Computed values

At the r²SCAN level, Ga3FeLa (space group No. 221) shows an interband part of Im ε(ω) at a photon energy of 0.5 eV of 26, an interband part of Im ε(ω) at a photon energy of 0.75 eV of 39, an interband part of Im ε(ω) at a photon energy of 1 eV of 35, an interband part of Im ε(ω) at a photon energy of 1.25 eV of 26, an interband part of Im ε(ω) at a photon energy of 1.5 eV of 27 and an interband part of Im ε(ω) at a photon energy of 2 eV of 19.

At the r²SCAN level, NaCl-type YbAs shows an interband part of Im ε(ω) at a photon energy of 0.5 eV of 32, an interband part of Im ε(ω) at a photon energy of 0.75 eV of 23, an interband part of Im ε(ω) at a photon energy of 1 eV of 15, an interband part of Im ε(ω) at a photon energy of 1.25 eV of 8.3, an interband part of Im ε(ω) at a photon energy of 1.5 eV of 6.3 and an interband part of Im ε(ω) at a photon energy of 2 eV of 5.4.